First-principles data

Q: What does ωB97M-V/C-PCM//B3LYP-D4 give for the aqueous reaction HF + [Si(OH)3(OB(OH)3)]⁻ → [B(OH)4]⁻ + SiF(OH)3 (undissociated molecules at 1 mol/L in pure water, no explicit solvent) (remark: ωB97M-V favors borates' fluorination far too much, to judge by measurements; continuum solvation is poor at so high a charge)?
A: The Gibbs energy of reaction at 25 °C is -12.1 kJ/mol.

Task: estimate the HSE06 (relaxed in HSE06) result for missing oxygen atom in amorphous In-Ga oxide with an In-to-Ga atomic ratio of 2:1 (remark: a learned potential made the glass; not checked against measurements; the RPA puts such levels lower in energy; some of its traps are shallow in r2SCAN, and may ionise in a larger cell).
Answer: standard deviation over samples of the transition level (+2/0, between each charge's most stable site) 0.09 eV

Q: What does RPBE at r2SCAN's lattice give for H_{i}–C_{O} in monoclinic hafnium oxide (space group P2_1/c) (charge -1, at a 4-fold site of O, C1 symmetry)?
A: The bond length C-H (at the defect) is 1.113 Å.

Q: What does rev-vdW-DF2//r2SCAN+rVV10 give for OH-terminated α-cristobalite SiO2(101) (4.9 single Si-OH per nm²) after uptake of 4.9 HF per nm² (1.63 nm² cell)?
A: The shift of the vacuum level from the unmodified surface (against the potential deep in the slab) is 0.99 eV.

Q: What does PBE0-D3(BJ)//ωB97X-D3(BJ) give for the Cl⁻ + SeH⁺ ion-pair channel of gas-phase SeHCl under electron impact (remark: not checked against measurements)?
A: The thermochemical threshold energy at 0 K is 8.81 eV.

Q: What does PBEsol+SOC + Landauer transport give for the (11 11 -1)_1/(-1-11)_2 asymmetrical tilt boundary (Σ = 9, [1-10] axis) in f.c.c. iridium (remark: the same calculation in r2SCAN missed its lab check)?
A: The specific resistance is 0.621 fΩ m², the mean electron reflection probability (incident from the (11 11 -1) grain) is 55.0 %, the mean electron reflection probability (incident from the (-1-11) grain) is 52.3 % and the Landauer conductance per area is 0.8640 ×10¹⁵ S/m².

Q: What does rev-vdW-DF2 give for cyclo[C(CH2CH3)(SiI)CHCHCHCH] adsorbed on Si-terminated NiSi2(111)?
A: The shortest bond from adsorbate Si to surface Si is 2.40 Å, the shortest bond from adsorbate Si to surface Ni is 2.40 Å, the shortest bond from adsorbate C to surface Si is 1.97 Å, the longest C-C bond length within the adsorbate is 1.59 Å, the C-Si bond length within the adsorbate is 1.96 Å and the Si-I bond length within the adsorbate is 2.56 Å.

Task: estimate the HSE06 ΔSCF on r2SCAN geometries result for a Ga atom (neighbours O at 1.80, 1.83, 1.86 and 1.89 Å; nearest metal Ga at 3.13 Å; 2.51 Å from the defect) at interstitial H (charge +1; as a hydroxyl; nearest metals Ga at 2.5 Å, In at 2.7 Å, In at 3.0 Å, In at 3.3 Å and Zn at 3.5 Å) in amorphous In-Ga-Zn oxide (In:Ga:Zn = 2:1:1) (remark: not checked against measurements; a learned potential made the glass; without the cell's charged background, about 0.2 eV higher per unit of positive charge).
Answer: core-level Ga 2p binding-energy shift (relative to its element's mean in the defect-free film) 0.56 eV

Task: estimate the GGA-PBEsol result for wurtzite-structure AlN with 33.3% of its cation sites occupied by Lu ((0001) film at -2% biaxial strain, one quasi-random Al32Lu16N48 cell, single domain) (remark: not checked against measurements).
Answer: elastic constant C11 282 GPa, elastic constant C12 146 GPa, elastic constant C13 129 GPa, elastic constant C33 250 GPa and elastic constant C44 69 GPa

Q: What does rev-vdW-DF2//r2SCAN+rVV10 give for the reaction O-H* + O-ZnEt* → (O)2Zn* + C2H6 (later ligand exchange; following O-H* + ZnEt2 → O-ZnEt* + C2H6; the grafted Zn is bonded to one O and two OH of the surface) on hydroxyl-covered α-Al2O3(0001) surface bearing 15.3 bridging OH groups nm⁻² (1.37 nm² cell) (remark: r2SCAN+rVV10 missed its lab check on barriers)?
A: The activation barrier is 1.49 eV and the reverse barrier (from the adsorbed products) is 1.23 eV.

Task: estimate the optB88-vdW//r2SCAN+rVV10 result for RuO4 adsorbed on a full inhibitor layer of butanethiol (bound by BuSH → C4H9S* + ½ H2; 6.1 per nm²) on bare copper(111) (1.48 nm² cell) (remark: not checked against measurements; the adsorbed precursor is ionized, so this holds only at about one per cell).
Answer: molecular adsorption energy (negative if bound) -0.94 eV

Task: estimate the harmonic transition-state theory on optB88-vdW//rev-vdW-DF2 result for the dissociation of adsorbed HCOOH into adsorbed HCOO and H on Ru(0001) with 1.3 preadsorbed ethylbenzene molecules per nm² (1.59 nm² cell, PhEt: ethylbenzene) (remark: the same calculation in rev-vdW-DF2 missed its lab check on clean surfaces' barriers; any barrier to entering the layer is left out).
Answer: log10 of the reaction probability per collision from the gas (300 °C, if the layer doesn't block it) 0.0

Task: estimate the one-shot HSE06 on r2SCAN+rVV10 orbitals and geometries result for an unsupported 6-cation-layer (101) slab cleaved from ferroelectric o-ZrO2 (Pca21) (polar axis c, with 1 × (OH⁻ added on the positive face and H⁺ added on the negative face) per 37 Å² cell) (remark: this method missed its lab check; sensitive to the arrangement of H; the k-mesh can miss a band edge).
Answer: ionisation energy (from the bulk band edge, polarization's positive face) 7.01 eV and ionisation energy (from the bulk band edge, polarization's negative face) 7.02 eV

Q: What does r2SCAN meta-GGA give for an O atom (bonded to 3 In; to 4 In without the defect; 3.84 Å from the defect) at interstitial H (charge -1; as H on metal; nearest metals In at 1.7 Å, Ga at 2.9 Å, In at 2.9 Å, Ga at 3.4 Å and Ga at 3.5 Å) in low-density amorphous structure of InGaZnO4 at 5.53 grams per cubic centimetre (remark: such values missed their lab check; a learned potential made the glass; usually not the lowest form at this charge; includes a lasting rearrangement of the glass)?
A: The quadrupole coupling C_Q of ¹⁷O is 4.28 MHz and the field-gradient asymmetry η is 0.11.

Task: estimate the RPBE//r2SCAN+rVV10 result for the etch step (*Si)SiH2Cl + HF(g) → *SiH + SiH2ClF(g) (HF breaking the last Si-Si back bond) on Si(111) with one H bonded to every outermost Si atom (1.15 nm² cell) (remark: r2SCAN+rVV10 missed its lab check on barriers).
Answer: activation barrier (from the adsorbed state) 1.62 eV, transition-state energy (relative to the separated reactants) 1.56 eV and reverse barrier (from the adsorbed products) 2.67 eV

Task: estimate the r2SCAN+rVV10 result for one He atom in vitreous Zr2Al2O7 (at one cell's bottleneck, in a ring of 2 Al, 2 Zr and 4 O atoms, centred 1.59 Å from the nearest atom of the undisturbed glass, closest contact He to Al 1.74 Å) (remark: a learned potential made the glass; bonds of the glass change).
Answer: length of the hop over the barrier 2.8 Å, largest net move of an atom of the glass in the hop over the barrier 0.4 Å, barrier of that single hop from its shallower side (at coarser settings) 0.48 eV and barrier of that single hop from its deeper side (at coarser settings) 1.29 eV

Q: What does GGA-PBEsol give for wurtzite ZnO co-doped with Li (25% of cation sites) and Sc (25% of cation sites) (stress-free, one quasi-random Zn24Li12Sc12O48 cell) (remark: not checked against measurements)?
A: The longitudinal sound speed along c at open circuit is 5.83 km/s.

Task: estimate the r2SCAN-D4//ωB97X-D3(BJ) result for the gas-phase dissociative ionization e⁻ + MgCl(NHtBu) → Mg(NHtBu)⁺ (rearranged) + Cl + 2 e⁻ (remark: not checked against measurements).
Answer: thermochemical threshold energy at 0 K 11.47 eV

Q: What does r2SCAN-D4//ωB97X-D3(BJ) give for the gas-phase dissociative electron attachment e⁻ + BF3(SMe2) → BF2(SMe2) + F⁻ (remark: not checked against measurements)?
A: The thermochemical threshold energy at 0 K is 3.71 eV.

Q: What does RPBE//rev-vdW-DF2 give for the reaction Al(C2H5)2(EtCp)* → Al(C2H5)(EtCp)* + C2H5* on Al-terminated RuAl(100) (remark: this method puts whole depositions too far uphill)?
A: The reaction energy (each species adsorbed separately) is -0.23 eV.

Task: estimate the transition-state theory with Eckart tunneling on ωB97M-V//ωB97X-D3(BJ) result for the gas-phase reaction MoOCl4 + Si(OOH)(OSiH3)3 → Mo(OOSi(OSiH3)3)(OH)Cl4 (second reactant: a molecular model of a hydroperoxide; surface modeled: silica) (remark: not checked against measurements; another of the model's groups binds in the highest saddle, which may lie too low).
Answer: log10 of the rate constant in cm³ molecule⁻¹ s⁻¹ (100 °C, high-pressure limit) -31.6, log10 of the rate constant in cm³ molecule⁻¹ s⁻¹ (200 °C, high-pressure limit) -28.7, log10 of the rate constant in cm³ molecule⁻¹ s⁻¹ (300 °C, high-pressure limit) -26.8 and log10 of the rate constant in cm³ molecule⁻¹ s⁻¹ (400 °C, high-pressure limit) -25.4

Task: estimate the r2SCAN-D4//ωB97X-D3(BJ) result for gaseous NI⁻ (quartet, in loosely held pieces, anion of: nitrogen monoiodide).
Answer: electronic energy of the doublet relative to the quartet 0.35 eV

Task: estimate the r2SCAN-D4//ωB97X-D3(BJ) result for gaseous Pt(OAc) (name: (acetato)platinum) (remark: not checked against measurements).
Answer: vertical ionization energy 8.42 eV, adiabatic ionization energy 7.95 eV, vertical electron affinity 1.67 eV, adiabatic electron affinity (the anion is rearranged) 2.18 eV and anion vertical detachment energy (the anion is rearranged) 2.76 eV

Q: What does r2SCAN+rVV10 give for the removal of one surface atom as AsF3(g) on HF/GaAs(110) (4.4 molecules nm⁻² adsorbed on the clean surface) (1.35 nm² cell) (remark: not checked against measurements; an upper bound)?
A: The removal energy (at the easiest site found, with any ligands taken from the surface) is 5.14 eV.

Task: estimate the r2SCAN+rVV10 result for zinc substituting for aluminum at the 180-degree domain wall on (21-30) in wurtzite AlN (an IDB* with a kink every 2½ cells, whose step moves those kinks, charge -1, one defect per 82 Å² of wall) (remark: not checked against measurements).
Answer: barrier for the same area of wall without the defect 1.025 eV

Task: estimate the optB88-vdW//rev-vdW-DF2 result for SiH2F2 adsorbed on Ru/Si-terminated CsCl-type RuSi(110) (remark: the same calculation in rev-vdW-DF2 missed its lab check; some starts fell apart, so it may be short-lived).
Answer: adsorption energy (negative if bound) -1.43 eV and formation energy (against HF(g), SiH4(g) and H2(g)) -4.01 eV

Q: What does r2SCAN meta-GGA give for an O atom (bonded to 2 Ga and 1 Zn; 2.97 Å from the defect) at an O vacancy holding one H (charge +1; as H on metal; the missing O was bonded to 1 In, 1 Ga and 1 Zn; nearest metals Ga at 1.6 Å, In at 2.1 Å, Zn at 2.4 Å, Zn at 3.2 Å and Zn at 3.3 Å) in a-InGaZnO (In:Ga:Zn = 1:1:2) (remark: such values missed their lab check; a learned potential made the glass)?
A: The quadrupole coupling C_Q of ¹⁷O is 4.24 MHz and the field-gradient asymmetry η is 0.59.

Task: estimate the r2SCAN on HSE06 geometries result for Va_{C}–F_{C} in 4H-silicon carbide (4H polytype, charge +2, spin 1/2, on the quasi-cubic site of C and the quasi-cubic site of C, about C1 symmetry, nucleus: Si with 3 C at 1.87 to 1.90 Å and 1 Si at 2.65 Å, with the most spin).
Answer: net spin on the atom (in its Voronoi cell) 0.257 electrons

Q: What does RPBE-D3//r2SCAN+rVV10 give for SiCl4(ads) on Si0.5Ge0.5(100)-(2×1)-H, with two H per dimer, one on each atom (coverage 0.82 per nm², intact) (remark: not checked against measurements; one random arrangement of the alloy)?
A: The adsorption energy (negative if bound) is -0.31 eV.

Task: estimate the HSE06-D3(BJ)//r2SCAN+rVV10 result for the reaction O-H* + Mo(NMe2)4 → O-Mo(NMe2)3* + HNMe2 (Mo(NMe2)4 = tetrakis(dimethylamido)molybdenum) on amorphous MoO3 with 4.1 OH/nm² (model of the native oxide on Mo) (1.46 nm² cell) (remark: not checked against measurements; its electronic state is in doubt; one patch of a glass that a learned potential made).
Answer: reaction energy (from the separated reactants to the separated products) -2.85 eV

Q: What does RPBE//rev-vdW-DF2 give for N-precovered Mo(110) (8.0 N per nm²) with adsorbed MoF2 (1.12 nm² cell) (remark: the same calculation in rev-vdW-DF2 missed its lab check on clean surfaces; the surface itself rearranges)?
A: The formation energy (against Mo(s), HF(g) and H2(g)) is -1.42 eV and the change in adsorption energy from the clean surface (positive if weaker) is 0.00 eV.

Q: What does TASK on r2SCAN geometries give for the IDB* configuration of the (10-10) inversion domain boundary in hexagonal gallium nitride (space group P6_3mc) (under 3% tensile strain along the plane's normal, counting the work against that constant stress, repeated every 32 Å) (remark: not checked against measurements)?
A: The calculated band gap without the fault is 2.852 eV.